First-principles data

DFT (r2SCAN) gives Ag1 Ir1 Mo5 Ti1 [#25] an a-axis length of 5.002 Å, a b-axis lattice constant of 5.016 Å and a c of 4.978 Å.